PET-OMAD-S (machine-learned potential) gives TaNbW2 (space group Pm) an average volume per atom of 16.5 Å3/atom.
GGA-PBE gives Hf3Nb5N8 (space group Fmm2) (+3% biaxial strain in the (001) plane) (remark: doubtful: the average over energy may be far from the value at the Fermi level itself, and can even change the other way) a mean density of states in a window of roughly ±0.4 eV centred on EF of 0.337 states/eV per atom.